Computed values

P substituting for Al at the Σ3 (111)[1-10] symmetric tilt grain boundary in CsCl-type NiAl (substituting on the most compressed Al site, one solute atom per 0.57 nm²) was studied in DFT (r2SCAN) (remark: not checked against measurements), where its segregation energy from a substitutional site in bulk NiAl (negative if bound) equals -0.36 eV.